DFT results

Within PBEsol, Cs$_2$AgAuO$_2$ [Fmmm, No. 69] is found to have a mean bond length at the Ag site for 2-fold coordination of 2.047 angstrom.
Within PBE, K$_4$AgAuBi$_2$ [C2/m, No. 12] is found to have a mean bond length at the Ag site for 2-fold coordination of 2.808 angstrom and a mean bond length at the Au site for 2-fold coordination of 2.792 angstrom.